Calculated properties

Crystal & Symmetry & Case & Theory & Remark & Defect formation energy [eV] \\
\hline
CuPt-ordered InGaSb2 & R3m & neutral In vacancy, 28-atom cell, from the pure elements & PBE & - & 2.11 \\
MgZn3S3Te & P3m1, #156 & neutral Te monovacancy, 32 atoms per supercell, pure elements as reference & r2SCAN & doubtful: it includes the strain energy of another functional's geometry & 2.40 \\
TiSi & Cmmm & neutral Ti vacancy, 32-atom cell, Ti-rich & r2SCAN & - & 1.65 \\
NbW4 & I4/mmm & neutral Nb-on-W antisite (next to 4 Nb and 4 W), 25-atom cell, W-rich & PET-OMAD-S (machine-learned potential) & - & 0.13 \\
ThFe2CSi & Cmcm, #63 & neutral antisite Th on the Fe sublattice, 30 atoms per supercell, pure elements as reference & PBEsol & - & 3.53 \\
ordered Al0.25Ga0.75Sb & P-43m, #215 & neutral Al monovacancy, 32 atoms per supercell, pure elements as reference & PBE & doubtful & 2.27 \\
ordered Mo0.5W0.5Se2 & P-6m2, #187 & neutral Mo monovacancy, 24 atoms per supercell, pure elements as reference & PBE+D3(BJ) & - & 5.30 \\
Au2Bi & Fd-3m, #227 & neutral Au monovacancy, supercell size: 24 atoms, chemical potential limit: Bi-rich & PBE & doubtful & 0.61 \\
GST124 & - & neutral Te monovacancy (next to 3 Ge and 3 Sb) in a sheet, 28 atoms per supercell, pure elements as reference & PBEsol & - & 1.66 \\
GaAl2As2Sb & P3m1, #156 & neutral As monovacancy (next to 1 Al and 3 Ga), 24 atoms per supercell, pure elements as reference & r2SCAN & doubtful & 3.44 \\
Ga2BP3 & Cc, #9 & neutral antisite B on the Ga sublattice (site 1 of 2), 36 atoms per supercell, pure elements as reference & PBE+D3(BJ) & doubtful: it includes the strain energy of another functional's geometry & 0.50 \\
Pb3SiC2 & - & neutral Si monovacancy in a sheet, 24 atoms per supercell, pure elements as reference & RPBE & - & 1.77 \\
AlCu & R-3m, #166 & neutral Cu monovacancy, supercell size: 32 atoms, chemical potential limit: Al-rich & PET-OMAD-S (machine-learned potential) & - & 0.81 \\
W2MoSi6 & C222 & neutral Si vacancy (next to 3 Mo, 5 Si and 2 W), 36-atom cell, from the pure elements & MACE-MPA-0 (machine-learned potential) & - & 1.09 \\
CaGaGeH & P3m1 & neutral H vacancy, 36-atom cell, from the pure elements & rev-vdW-DF2 & doubtful: it includes the strain energy of another functional's geometry & 0.42 \\
ordered Al1.5Ga0.5O3 & Cm, #8 & neutral O monovacancy (site 5 of 6), 40 atoms per supercell, pure elements as reference & PBEsol & doubtful: it includes the strain energy of another functional's geometry & 6.55 \\
ordered Si0.5Ge0.5 & Ama2, #40 & neutral Ge monovacancy (next to 3 Ge and 1 Si), supercell size: 32 atoms, chemical potential limit: Ge-rich & LDA & doubtful & 2.67 \\
ordered In1.5Al0.5O3 & R3, #146 & neutral antisite Al on the In sublattice (site 1 of 3), 40 atoms per supercell, pure elements as reference & PBEsol & - & -2.84 \\
CsGaS2-mC16 & - & neutral Cs monovacancy, 32 atoms per supercell, pure elements as reference & PET-OMat-S+D3(BJ) (machine-learned potential) & - & 3.41 \\
TaNbS2F4 & P4/mmm, #123 & neutral Ta self-interstitial, 32 atoms per supercell, pure elements as reference & PBEsol & - & 1.56 \\
ZrSeTe & P3m1, #156 & neutral Se self-interstitial, 27 atoms per supercell, pure elements as reference & SevenNet-l3i5 (machine-learned potential) & doubtful: it includes the strain energy of another functional's geometry & 1.50 \\
TiMoTe4 & P-6m2 & neutral Mo vacancy, 24-atom cell, from the pure elements & rev-vdW-DF2 & - & 2.95 \\
Li2ZrRh4Bi & R-3m, #166 & neutral antisite Li on the Rh sublattice (14-fold site), 32 atoms per supercell, pure elements as reference & r2SCAN+rVV10 & doubtful: it includes the strain energy of another functional's geometry & 0.41 \\
fcc copper & - & neutral Cu self-interstitial, 27 atoms per supercell, pure elements as reference & PBEsol & - & 5.03 \\
Ni4AuCuSn2 & R-3m, #166 & neutral Ni monovacancy (next to 1 Au, 3 Cu, 6 Ni and 4 Sn), 32 atoms per supercell, pure elements as reference & PBEsol & - & 0.07 \\
Mg3Zn5S8 & Pm & neutral Mg vacancy (site 3 of 3), 32-atom cell, from the pure elements & PET-OMat-S (machine-learned potential) & - & 5.28 \\
Ti2CN & P-1, #2 & neutral Ti monovacancy (next to 3 C and 3 N), 32 atoms per supercell, pure elements as reference & r2SCAN & doubtful: it includes the strain energy of another functional's geometry & 5.56 \\
bixbyite indium(III) oxide & Ia-3, #206 & neutral O self-interstitial, supercell size: 40 atoms, chemical potential limit: O-rich & PBE & - & 1.69 \\
cuprite (copper(I) oxide) & - & neutral O self-interstitial, supercell size: 24 atoms, chemical potential limit: Cu-rich & SevenNet-l3i5 (machine-learned potential) & - & 1.28 \\
HfMoPb2S4 & P-6m2, #187 & neutral Mo monovacancy, 32 atoms per supercell, pure elements as reference & PBEsol & - & 3.79 \\
TaNb2C3 & Immm & neutral C vacancy (site 1 of 2), 30-atom cell, from the pure elements & PBE & - & 0.27 \\
ordered Ge0.6Si0.4 & R-3m, #166 & neutral Ge monovacancy (next to 4 Si), supercell size: 30 atoms, chemical potential limit: Ge-rich & PBEsol & - & 3.27 \\